Calculated properties

Q: What does GGA-PBE give for zircon-type ZrSiO₄ (110) (9.4 Å film)?
A: The electron affinity is 3.53 eV.